Computed values

According to r²SCAN ΔSCF on r²SCAN+rVV10 geometries, a Ta atom (bonded to 5 F, and to O of the surface) of intact adsorbed TaF5 on OH-terminated amorphous SiO2 (4.1 OH nm⁻²) (surface coverage 0.69 nm⁻²) (remark: its lab check passed, but had no case like this; one small patch, and a learned potential made the glass; the surface is metastable, as it has a lower form; its calibration, in a metal, may not carry over; less sure for a transition metal in a compound) has a Ta 4f7/2 core ionization energy (relative to the vacuum level of the surface with no adsorbate, calibrated using one experimental peak) of 34.57 eV. At the PBEsol + defect scattering theory level, Ga on Ta's site in Ta (Im-3m) shows a residual resistivity increase per at.% of defects, dilute limit of 5.28 μΩ cm per at.%. According to LAK + Landauer transport, fcc Cu bicrystal with an asymmetric 52.2° Σ75 boundary (3 -4 0)∥(2 -11 10) and interstitial C at the boundary (site ranked 37 of 70 by stability with a machine-learned interatomic potential (1 = most stable), 1.04 solute atoms/nm²) (remark: the same calculation in r2SCAN missed its lab check on pure metals' clean boundaries; may depend on the cell's size; may not be converged) has a segregation-induced change in GB specific resistance of 0.085 fΩ m², a specific resistance of 0.287 fΩ m², an average reflection probability R of 25.1 % and a Landauer G/A of 0.8740 ×10¹⁵ S/m². According to transition-state theory on rev-vdW-DF2//r²SCAN+rVV10, the reaction aniline → NHPh* + H* (by N-H scission, opening one of the surface's Si-N bonds) on a-Si3N4 slab terminated by NH2 (4.3 nm⁻²) and NH (4.3 nm⁻²) (10 Pa gas pressure, 1.16 nm² cell) (remark: this method missed its lab check on sticking probabilities; its edge-sharing tetrahedra may be unusually reactive; one patch of a glass that a learned potential made; the adsorbed and transition states count from slightly different forms of the surface; the product can fall back, so it assumes a further step that takes 1 s; the slab has a lower form) has a log10 of the net rate per site in s⁻¹ at 150 °C, ignoring competing reactions of -9.3, a log10 of the net rate per site in s⁻¹ at 250 °C, ignoring competing reactions of -8.6, a log10 of the net rate per site in s⁻¹ at 350 °C, ignoring competing reactions of -9.4 and a log10 of the net rate per site in s⁻¹ at 450 °C, ignoring competing reactions of -9.9.